{"formula": "Mn₄NbTi₃", "sg": "#47", "case": "vanadium incorporated on the titanium sublattice (14-fold site), sublattice concentration 1/12", "xc": "PET-OMAD-S (machine-learned potential)", "energy of substitution [eV]": -0.1}